Formula; System; Functional; Remark; Result
reaction Ru(CH3C(CH)CHC(CH2)CH3)(dmpd)* → Ru(dmpd)* + CH3C(CH)CHC(CH2)CH3* on Ru(0001); dmpd: 2,4-dimethylpentadienyl; optB88-vdW//rev-vdW-DF2; this method puts whole depositions too far uphill; ΔE_r (each adsorbed species calculated separately) -0.37 eV
amorphous SiO₂ with 4.1 OH/nm²; "reaction Ru(tmm)(CO)3 → Ru(tmm)(CO)2* + CO (Ru(tmm)(CO)3 = tricarbonyl(trimethylenemethane)ruthenium) at a full inhibitor layer of CF3COOH (bound by CF3COOH + OH* → C2O2F3* + H2O; 3.4 per nm²), supercell area of 1.45 nm²"; rev-vdW-DF2//r²SCAN+rVV10; "not checked against measurements; one patch of a glass that a learned potential made; the slab has a lower form"; energy of the adsorbed products relative to the separated reactants 1.67 eV
dimerized Si(100)-(2×1) surface saturated with one H atom per dimer atom; reaction Si2H6 → SiH2(SiH3)* + H* (opening one of the surface's Si-Si bonds), supercell area of 1.18 nm²; HSE06-D3(BJ)//r²SCAN+rVV10; not checked against measurements; energy of the adsorbed products relative to the separated reactants -0.54 eV
the reaction SiF2I* → SiF2* + I* on Si-terminated hexagonal MoSi2(10-11); -; RPBE//rev-vdW-DF2; "not checked against measurements; the surface itself rearranges"; ΔE_r (each adsorbed species calculated separately) -0.55 eV
CHCCHCCH(a) → CHCCH(a) + CHC(a) at the Al-terminated RuAl(100) surface; -; optB88-vdW//rev-vdW-DF2; not checked against measurements; ΔE_r (each adsorbed species calculated separately) 0.85 eV
CH₃CHC(O)CHCHCHC* → CH₃CHC(O)CCHCHC* + H* on Ir(111); -; r²SCAN+rVV10//rev-vdW-DF2; not checked against measurements; ΔE_r (each adsorbed species calculated separately) 0.23 eV
m-ZrO₂(1̄11) hydroxylated with 4.5 bridging OH nm⁻²; reaction O-H* + Hf(MeCp)2Me2 → O-Hf(MeCp)2Me* + CH4 (Hf(MeCp)2Me2 = dimethylbis(methylcyclopentadienyl)hafnium), supercell area of 1.33 nm²; optB88-vdW//r²SCAN+rVV10; not checked against measurements; "energy of the adsorbed products relative to the separated reactants -2.81 eV; E(separated products) − E(separated reactants) -2.69 eV; gaseous product desorption energy 0.12 eV"
amorphous Al₂O₃ with 7.2 OH/nm²; "reaction MoF6 → MoF5* + F* at a full inhibitor layer of ethanol (bound by EtOH + OH* → C2H5O* + H2O; 5.4 per nm²), less one molecule per cell,, supercell area of 1.11 nm²"; HSE06-D3(BJ)//r²SCAN+rVV10; "not checked against measurements; one patch of a glass that a learned potential made; other bonds change too; the slab has a lower form"; energy of the adsorbed products relative to the separated reactants -0.91 eV